Computed values

Task: estimate the SevenNet-l3i5 (machine-learned potential) result for Au9Zn2Cu in Cmmm.
Answer: average volume per atom 16.9 Å³ per atom

Task: estimate the SG4 result for In5GaP3Sb3 in P3m1 ([0001] axis strained uniaxially by +1.2%).
Answer: average volume per atom 28.9 Å³ per atom